Simulation summary

With LAK, we obtain for Pb1 Y1 Zn1 (F-43m) (remark: doubtful: it includes the strain energy of another functional's geometry) an enthalpy of formation of -0.17 eV atom⁻¹.
Calculations on cubic Laves phase LaPt2 with DFT (PBEsol) yield a density of states within about 0.2 eV of the Fermi energy of 0.376 states/eV per atom, an unscreened plasma energy averaged over polarisation directions of 3.006 eV and a ⟨ρλ⟩ (orientational average) of 24.90 10⁻¹⁶ Ω m².
Calculations on In1 N3 Y2 (P-3m1) (with the lattice vectors of Sc2InN3) with GW (G0W0 from PBE) yield a theoretical electronic band gap of 1.67 eV.
Calculations on SnGeSe4 (I-4) with DFT (PBEsol) (remark: without LO-TO splitting) yield a maximum zone-center phonon frequency (no LO-TO splitting) of 278 cm-1.